Computed values

Compound; Symmetry; Case; Theory; Remark; Highest optical phonon frequency at Γ [cm^-1]
InGaAlN₃; Cm; -; PBEsol; without LO-TO splitting; 692
MoS₂; -; atomically thin sheet, +1.2% biaxial strain in its plane; r2SCAN; without LO-TO splitting; 463